{"formula": "monoclinic In5GaP4Sb2", "sg": "Cm, No. 8", "case": "Pb atom occupying an In lattice site (PbIn) (site 2 of 5), 1 of 15 replaced", "xc": "GGA-PBEsol", "substitutional energy [eV]": 1.22}
{"formula": "NiAuSnSb", "sg": "P3m1", "case": "Ga substituting for Sn, 1 in 9", "xc": "HSE", "substitutional energy [eV]": -0.10}